DFT results

DD-PBE0 predicts that Ga2GeS (space group I-42d) has a calculated bandgap of 1.11 eV. vdW-DF3-opt2 gives Cd3Hg3S4Se2 (space group P3m1) a calculated bandgap of 0.00 eV. HSE06 hybrid DFT gives Eu2Mg4AgAu (space group Amm2) a calculated bandgap of 0.00 eV. GGA-PBEsol gives Ra3Sr3S2O4 (space group P-1) a calculated bandgap of 2.03 eV. WC gives Al4Pt2GaGe (space group P-6m2) a calculated bandgap of 0.00 eV. HSE06 hybrid DFT gives NbW (space group Amm2) a calculated bandgap of 0.00 eV. r²SCAN-L gives CsNbCl6 (space group R-3) (at 6 GPa) a calculated bandgap of 2.13 eV. DD-r²SCANH predicts that Ga4InAs5 (space group I-4m2) has a calculated bandgap of 0.96 eV. When Ga0.8In0.2As (alloy, F-43m) is measured, the band gap is 1.13 eV (film, 300 K, direct, epitaxial single crystal on (100) GaAs, n = 1e17 to 1e18 cm-3, electroreflectance). r²SCAN+SOC gives BaAs3 (space group C2/m) (-0.8% biaxial strain in the (001) plane) a calculated bandgap of 0.00 eV. HSE12 gives CdHgS2 (space group P3m1) a calculated bandgap of 1.40 eV. MS2 gives Ba2ZnCd (space group Fm-3m) a calculated bandgap of 0.00 eV. HSE06 hybrid DFT gives LiNaHgF6 (space group P312) a calculated bandgap of 0.00 eV.